Simulation summary

- HfPt2Ag (P4/mmm): PET-OMat-S (machine-learned potential) polycrystalline shear modulus in the Voigt-Reuss-Hill approximation 59.74 GPa, VRH Young's modulus 160.7 GPa, single-crystal elastic constant C11 224.0 GPa, single-crystal elastic constant C12 187.6 GPa, single-crystal elastic constant C13 103.5 GPa, single-crystal elastic constant C33 322.2 GPa
- orthorhombic LaYAl<sub>2</sub> (Amm2): SevenNet-l3i5 (machine-learned potential) polycrystalline shear modulus in the Voigt-Reuss-Hill approximation 13.48 GPa, VRH Young's modulus 37.03 GPa, polycrystalline Poisson's ratio ν (Hill average) 0.373, polycrystalline P-wave velocity 3.959 km/s, transverse sound velocity v<sub>t</sub> of the polycrystalline aggregate 1.781 km/s, Debye temperature (elastic) 198.1 K
- cubic Ca<sub>2</sub>AuP (Fm-3m): DFT (LDA) polycrystalline shear modulus in the Voigt-Reuss-Hill approximation 38.22 GPa, VRH Young's modulus 96.55 GPa, single-crystal elastic constant C11 140.7 GPa, single-crystal elastic constant C12 31.53 GPa, single-crystal elastic constant C44 30.00 GPa
- hexagonal Ti<sub>6</sub>ZnTe<sub>2</sub> (P-62m): PET-OMAD-S (machine-learned potential) polycrystalline shear modulus in the Voigt-Reuss-Hill approximation 53.48 GPa, VRH Young's modulus 139.8 GPa, single-crystal elastic constant C11 205.5 GPa, single-crystal elastic constant C12 85.02 GPa, single-crystal elastic constant C13 92.03 GPa, single-crystal elastic constant C33 147.8 GPa
- hexagonal LiBaBi (P-6m2): PET-MAD-S 1.6 (machine-learned potential) polycrystalline shear modulus in the Voigt-Reuss-Hill approximation 19.42 GPa, VRH Young's modulus 46.06 GPa, single-crystal elastic constant C11 55.47 GPa, single-crystal elastic constant C12 11.68 GPa, single-crystal elastic constant C13 8.65 GPa, single-crystal elastic constant C33 51.44 GPa
- orthorhombic Ga<sub>2</sub>Al<sub>2</sub>B<sub>3</sub>P<sub>7</sub> (Imm2): SevenNet-0 (machine-learned potential) polycrystalline shear modulus in the Voigt-Reuss-Hill approximation 34.13 GPa, VRH Young's modulus 91.69 GPa, polycrystalline Poisson's ratio ν (Hill average) 0.343, empirical Vickers hardness estimate 5.154 GPa, polycrystalline P-wave velocity 6.696 km/s, transverse sound velocity v<sub>t</sub> of the polycrystalline aggregate 3.273 km/s
- cubic MgIr<sub>2</sub>In (Fm-3m): PET-OMAD-S (machine-learned potential) polycrystalline shear modulus in the Voigt-Reuss-Hill approximation 81.52 GPa, VRH Young's modulus 211.6 GPa, single-crystal elastic constant C11 245.6 GPa, single-crystal elastic constant C12 139.1 GPa, single-crystal elastic constant C44 108.5 GPa, polycrystalline Poisson's ratio ν (Hill average) 0.298
- monoclinic ordered In<sub>0.5</sub>Ga<sub>0.5</sub>Sb<sub>0.75</sub>As<sub>0.25</sub> (C2): PET-MAD-S 1.6 (machine-learned potential) polycrystalline shear modulus in the Voigt-Reuss-Hill approximation 26.49 GPa, VRH Young's modulus 67.10 GPa, highest Γ-point phonon frequency of the simulation cell 231.0 1/cm, excess enthalpy over a mechanical mixture of I-42d InGaAs<sub>2</sub> and I-42d InGaSb<sub>2</sub> 12.08 meV/atom, polycrystalline Poisson's ratio ν (Hill average) 0.267, empirical Vickers hardness estimate 4.000 GPa
- tetragonal LiSrSb (P4/nmm): DFT (LDA) polycrystalline shear modulus in the Voigt-Reuss-Hill approximation 27.38 GPa, VRH Young's modulus 66.64 GPa, single-crystal elastic constant C11 84.55 GPa, single-crystal elastic constant C12 15.30 GPa, single-crystal elastic constant C13 26.13 GPa
- hexagonal SrPt<sub>3</sub>Si<sub>2</sub> (P6/mmm): DFT-PBEsol polycrystalline shear modulus in the Voigt-Reuss-Hill approximation 53.85 GPa, VRH Young's modulus 144.6 GPa, single-crystal elastic constant C11 188.8 GPa, single-crystal elastic constant C12 98.45 GPa, single-crystal elastic constant C13 142.5 GPa, single-crystal elastic constant C33 313.4 GPa
- orthorhombic TaWTi (Amm2): EAM (force field) polycrystalline shear modulus in the Voigt-Reuss-Hill approximation 72.10 GPa, VRH Young's modulus 190.6 GPa, polycrystalline Poisson's ratio ν (Hill average) 0.322, polycrystalline P-wave velocity 4.538 km/s, transverse sound velocity v<sub>t</sub> of the polycrystalline aggregate 2.325 km/s, Debye temperature (elastic) 300.8 K
- chalcopyrite AgTlSe<sub>2</sub>: DFT-PBEsol polycrystalline shear modulus in the Voigt-Reuss-Hill approximation 12.86 GPa, VRH Young's modulus 35.52 GPa, single-crystal elastic constant C11 58.57 GPa, single-crystal elastic constant C12 45.17 GPa, single-crystal elastic constant C13 44.97 GPa, single-crystal elastic constant C33 59.72 GPa